Calculated properties

Q: What does PET-OMat-S (machine-learned potential) give for Zn3Al3AsP2S3 (Cm)?
A: The atomic volume is 21.0 A^3/atom.